First-principles data

At the r2SCAN+rVV10 level, EuBr2 (P4/n) shows a mean Bader basin volume (Eu) of 20.8 Å³ and a mean Bader basin volume (Br) of 35.1 Å³.

According to r²SCAN, dolerophanite (Cu₂O(SO₄)) has a mean Bader basin volume (Cu) of 10.3 Å³, a mean Bader basin volume (S) of 3.5 Å³ and a mean Bader basin volume (O) of 14.0 Å³.

According to r²SCAN, ZnInAl (Pm) has a mean Bader basin volume (Zn) of 20.0 Å³, a mean Bader basin volume (In) of 26.5 Å³ and a mean Bader basin volume (Al) of 14.1 Å³.

According to r²SCAN, BaRhIn (Pnma) has a mean Bader basin volume (Ba) of 26.2 Å³, a mean Bader basin volume (Rh) of 27.1 Å³ and a mean Bader basin volume (In) of 24.1 Å³.

At the r2SCAN+U level, TlPu₂O₆ (P312) shows a mean Bader basin volume (Tl) of 17.2 Å³, a mean Bader basin volume (Pu) of 15.8 Å³ and a mean Bader basin volume (O) of 14.0 Å³.

At the r²SCAN level, Li₂PaCl₆ (P4₂/mnm) shows a mean Bader basin volume (Li) of 3.8 Å³, a mean Bader basin volume (Pa) of 19.7 Å³ and a mean Bader basin volume (Cl) of 32.7 Å³.

At the r²SCAN level, PdGa6Ge2 (P-62m) shows a mean Bader basin volume (Pd) of 19.4 Å³, a mean Bader basin volume (Ga) of 16.4 Å³ and a mean Bader basin volume (Ge) of 20.7 Å³.

According to r²SCAN, PdTl2 (I4/mcm) has a mean Bader basin volume (Pd) of 18.7 Å³ and a mean Bader basin volume (Tl) of 24.5 Å³.

According to r²SCAN, Ba₅Zn₄Al (P4/mmm) has a mean Bader basin volume (Ba) of 31.2 Å³, a mean Bader basin volume (Zn) of 36.5 Å³ and a mean Bader basin volume (Al) of 40.8 Å³.

At the r2SCAN+U level, TaMoO₄ (I4₁md) shows a mean Bader basin volume (Ta) of 9.2 Å³, a mean Bader basin volume (Mo) of 11.4 Å³ and a mean Bader basin volume (O) of 12.3 Å³.

According to r²SCAN, NiRh₄Zn₅ (P4/mmm) has a mean Bader basin volume (Ni) of 12.2 Å³, a mean Bader basin volume (Rh) of 16.1 Å³ and a mean Bader basin volume (Zn) of 10.6 Å³.

At the r²SCAN level, La₄Rh₃Au (Pmm2) shows a mean Bader basin volume (La) of 22.4 Å³, a mean Bader basin volume (Rh) of 26.1 Å³ and a mean Bader basin volume (Au) of 28.5 Å³.

At the r²SCAN level, Ag₅AuIn₂ (Pbam) shows a mean Bader basin volume (Ag) of 18.0 Å³, a mean Bader basin volume (Au) of 21.5 Å³ and a mean Bader basin volume (In) of 17.8 Å³.

At the r²SCAN level, La2PtCu3 (Pmm2) shows a mean Bader basin volume (La) of 22.0 Å³, a mean Bader basin volume (Pt) of 26.2 Å³ and a mean Bader basin volume (Cu) of 18.9 Å³.

According to r²SCAN, Y2Ag2Si3 (Cmcm) has a mean Bader basin volume (Y) of 15.9 Å³, a mean Bader basin volume (Ag) of 19.4 Å³ and a mean Bader basin volume (Si) of 21.2 Å³.

According to r²SCAN, Cu₂MgSiSe₂S₂ (C2) has a mean Bader basin volume (Cu) of 14.6 Å³, a mean Bader basin volume (Mg) of 6.7 Å³, a mean Bader basin volume (Si) of 7.5 Å³, a mean Bader basin volume (Se) of 31.4 Å³ and a mean Bader basin volume (S) of 27.6 Å³.